Calculated properties

crystal	system	method	remark	result
N on Si's site with added H near the interface of SiO2 on Si0.75Ge0.25(001) strained to Si	z = 3.8 Å into Si0.75Ge0.25, with z = 0 at interface 1	HSE06	one site in one model; one charge is only metastable; the passivant doesn't stay bonded at the defect; this method missed its lab check	thermodynamic charge transition level ε(0/-1) referenced to the Si0.75Ge0.25 valence band maximum 1.22 eV
interstitial H near the interface of pseudomorphic Si on Si0.75Ge0.25(001)	4.1 Å into the Si from interface 1, bonded to 2 Si at charge +1, bonded to 1 Si at charge -1	HISS	one site in one model; the same calculation in HSE06 missed its lab check	thermodynamic charge transition level ε(+1/-1) referenced to the Si0.75Ge0.25 valence band maximum 0.83 eV